Computed values

| Compound | Case | Method | Remark | Reaction enthalpy at 298 K [eV] |
|---|---|---|---|---|
| reaction of WCl6 vapor with 3 equiv of H2 gas yielding solid tungsten and 6 equiv of HCl gas | - | ωB97M-V with measured sublimation enthalpies | this method missed its lab check | -0.52 |
| the reaction Cu(acac)2(g) → Cu(s) + 3/2 Hacac(g) + 1/2 CH2CO(g) + 1/2 C2H2(g) + 1/2 CO(g) | Hacac: acetylacetone (enol), acac: acetylacetonate | ωB97M-V with measured sublimation enthalpies | this method missed its lab check | 1.57 |